DFT results

compound, symmetry, system, functional, result
TaPtSi, Pnma, "+1.5% biaxial strain in the (001) plane, other dimensions held", r2SCAN+D3(BJ)-ATM+SOC, density of electronic states g(E) within roughly 0.4 eV on either side of the Fermi level 0.485 states/eV per atom; ΔE vs. the undeformed cell 11.00 meV/atom; avg. in-plane stress (+ = tension) 7.554 GPa
RaSr2Hg6As6, "P-31m, #162", keeping the RaSr2Cd6As6 lattice, DFT-HSE06, density of electronic states g(E) within roughly 0.4 eV on either side of the Fermi level 0.064 states/eV per atom
Ta5Ga6, "Cmmm, #65", pressurized to 10 GPa, N12, density of electronic states g(E) within roughly 0.4 eV on either side of the Fermi level 0.430 states/eV per atom
Nb2MoReSe8, P3m1, -, SCAN+rVV10, density of electronic states g(E) within roughly 0.4 eV on either side of the Fermi level 0.496 states/eV per atom
Ag3Cu3Pt, "Cmcm, #63", (100) in-plane biaxial strain of +0.5%, DFT-PBEsol, density of electronic states g(E) within roughly 0.4 eV on either side of the Fermi level 0.301 states/eV per atom; ΔE vs. the undeformed cell 0.409 meV/atom; avg. in-plane stress (+ = tension) 0.868 GPa
Sn2MnTe4, C2/m, spins 120° spiral, DFT (LDA), density of electronic states g(E) within roughly 0.4 eV on either side of the Fermi level 0.505 states/eV per atom; largest on-site spin moment 3.543 μB; energy relative to the ferromagnetically initialized state -16.14 meV per Mn atom
FePd2Au, "P4/mmm, #123", magnetic ordering: UUD, DFT-PBEsol, density of electronic states g(E) within roughly 0.4 eV on either side of the Fermi level 0.844 states/eV per atom; spin polarization around the Fermi energy -12.24 %; largest on-site spin moment 3.039 μB; energy difference E − E(ferromagnetic start) 92.23 meV per Fe atom
In4SeS, "R-3m, #166", -, optB88-vdW, density of electronic states g(E) within roughly 0.4 eV on either side of the Fermi level 0.329 states/eV per atom
InGa6As5Bi2, "Imm2, #44", -, DFT-r2SCAN, density of electronic states g(E) within roughly 0.4 eV on either side of the Fermi level 0.063 states/eV per atom
RhSn4, "P3121, #152", (11-20) in-plane biaxial strain of +2%, r2SCAN+SOC, density of electronic states g(E) within roughly 0.4 eV on either side of the Fermi level 0.305 states/eV per atom
Sr3Ru2O7, I4/mmm, -, DFT-PBEsol, density of electronic states g(E) within roughly 0.4 eV on either side of the Fermi level 0.472 states/eV per atom; spin polarization around the Fermi energy -14.25 %
WSe3 (tungsten triselenide), "C2/m, #12", -, DFT-r2SCAN, density of electronic states g(E) within roughly 0.4 eV on either side of the Fermi level 0.522 states/eV per atom
CoGe2, Cmce, +3% biaxial strain in the (100) plane, DFT-r2SCAN, density of electronic states g(E) within roughly 0.4 eV on either side of the Fermi level 0.448 states/eV per atom; ΔE vs. the undeformed cell 19.99 meV/atom; avg. in-plane stress (+ = tension) 7.287 GPa
NbW3S3Se5, "P3m1, #156", -, TASK, density of electronic states g(E) within roughly 0.4 eV on either side of the Fermi level 0.201 states/eV per atom
AgCu2GaTe4, "Amm2, #38", -, MS-PBEl, density of electronic states g(E) within roughly 0.4 eV on either side of the Fermi level 0.475 states/eV per atom
NbWS5, P21/m, on the lattice of NbWSe5, DFT (LDA), density of electronic states g(E) within roughly 0.4 eV on either side of the Fermi level 0.191 states/eV per atom